We ran DFT (r2SCAN) on CdSb₂ [I4₁22] (carriers: holes, per-atom: 0.1) and found that its r2SCAN superconducting transition temperature at a doping of 0.1 holes per atom is 4.4 K, its anisotropic Tc at a doping of 0.1 holes per atom (r2SCAN) is 4.5 K, its r2SCAN electron-phonon coupling constant λ at a doping of 0.1 holes per atom is 0.91 and its logarithmic average frequency of the Eliashberg function α²F(ω) from r2SCAN with 0.1 doped holes per atom is 6.6 meV.
When BiCa₆N₂Sb [Fm3̄m] (carriers: holes, per-atom: 0.1) is calculated with DFT (r2SCAN), the r2SCAN superconducting transition temperature at a doping of 0.1 holes per atom is 0.0 K, the anisotropic Tc at a doping of 0.1 holes per atom (r2SCAN) is 0.0 K, the r2SCAN electron-phonon coupling constant λ at a doping of 0.1 holes per atom is 0.17 and the logarithmic average frequency of the Eliashberg function α²F(ω) from r2SCAN with 0.1 doped holes per atom is 23.2 meV.
When Be2SiP2Se [I-4m2] (carriers: holes, per-atom: 0.1) is calculated with DFT (r2SCAN), the r2SCAN superconducting transition temperature at a doping of 0.1 holes per atom is 12.0 K, the anisotropic Tc at a doping of 0.1 holes per atom (r2SCAN) is 12.6 K, the r2SCAN electron-phonon coupling constant λ at a doping of 0.1 holes per atom is 0.75 and the logarithmic average frequency of the Eliashberg function α²F(ω) from r2SCAN with 0.1 doped holes per atom is 27.1 meV.
When CdGeSe₄Zn [I4̄] (carriers: holes, per-atom: 0.1) is calculated with DFT (r2SCAN), the r2SCAN superconducting transition temperature at a doping of 0.1 holes per atom is 2.0 K, the anisotropic Tc at a doping of 0.1 holes per atom (r2SCAN) is 2.2 K, the r2SCAN electron-phonon coupling constant λ at a doping of 0.1 holes per atom is 0.60 and the logarithmic average frequency of the Eliashberg function α²F(ω) from r2SCAN with 0.1 doped holes per atom is 8.9 meV.
We ran DFT (r2SCAN) on CdHgSn₂Sr₄ [R3̄m] (carriers: holes, per-atom: 0.1) and found that its r2SCAN superconducting transition temperature at a doping of 0.1 holes per atom is 0.0 K, its anisotropic Tc at a doping of 0.1 holes per atom (r2SCAN) is 0.0 K, its r2SCAN electron-phonon coupling constant λ at a doping of 0.1 holes per atom is 0.32 and its logarithmic average frequency of the Eliashberg function α²F(ω) from r2SCAN with 0.1 doped holes per atom is 6.7 meV.
We ran DFT (r2SCAN) on Ca₄SnTe₅ [C2/m] (carriers: holes, per-atom: 0.1) and found that its r2SCAN superconducting transition temperature at a doping of 0.1 holes per atom is 7.5 K, its anisotropic Tc at a doping of 0.1 holes per atom (r2SCAN) is 7.7 K, its r2SCAN electron-phonon coupling constant λ at a doping of 0.1 holes per atom is 1.20 and its logarithmic average frequency of the Eliashberg function α²F(ω) from r2SCAN with 0.1 doped holes per atom is 6.9 meV.
We ran DFT (r2SCAN) on Ag₂HgS₄Sn [I4̄2m] (carriers: holes, per-atom: 0.1) and found that its r2SCAN superconducting transition temperature at a doping of 0.1 holes per atom is 0.4 K, its anisotropic Tc at a doping of 0.1 holes per atom (r2SCAN) is 0.4 K, its r2SCAN electron-phonon coupling constant λ at a doping of 0.1 holes per atom is 0.42 and its logarithmic average frequency of the Eliashberg function α²F(ω) from r2SCAN with 0.1 doped holes per atom is 8.0 meV.
When GePtTe [P2₁3] (carriers: holes, per-atom: 0.1) is calculated with DFT (r2SCAN), the r2SCAN superconducting transition temperature at a doping of 0.1 holes per atom is 0.3 K, the anisotropic Tc at a doping of 0.1 holes per atom (r2SCAN) is 0.3 K, the r2SCAN electron-phonon coupling constant λ at a doping of 0.1 holes per atom is 0.36 and the logarithmic average frequency of the Eliashberg function α²F(ω) from r2SCAN with 0.1 doped holes per atom is 14.7 meV.
We ran DFT (r2SCAN) on Mg3Ge3Se4S2 [P-3m1] (carriers: holes, per-atom: 0.1) and found that its r2SCAN superconducting transition temperature at a doping of 0.1 holes per atom is 16.1 K, its anisotropic Tc at a doping of 0.1 holes per atom (r2SCAN) is 15.8 K, its r2SCAN electron-phonon coupling constant λ at a doping of 0.1 holes per atom is 1.60 and its logarithmic average frequency of the Eliashberg function α²F(ω) from r2SCAN with 0.1 doped holes per atom is 10.3 meV.
When InIrNa₂S₄ [R3̄m] (carriers: holes, per-atom: 0.1) is calculated with DFT (r2SCAN), the r2SCAN superconducting transition temperature at a doping of 0.1 holes per atom is 19.8 K, the anisotropic Tc at a doping of 0.1 holes per atom (r2SCAN) is 28.3 K, the r2SCAN electron-phonon coupling constant λ at a doping of 0.1 holes per atom is 1.20 and the logarithmic average frequency of the Eliashberg function α²F(ω) from r2SCAN with 0.1 doped holes per atom is 18.0 meV.
When Te2Se4 [P-1] (carriers: holes, per-atom: 0.1) is calculated with DFT (r2SCAN), the r2SCAN superconducting transition temperature at a doping of 0.1 holes per atom is 8.0 K, the anisotropic Tc at a doping of 0.1 holes per atom (r2SCAN) is 7.7 K, the r2SCAN electron-phonon coupling constant λ at a doping of 0.1 holes per atom is 1.61 and the logarithmic average frequency of the Eliashberg function α²F(ω) from r2SCAN with 0.1 doped holes per atom is 4.9 meV.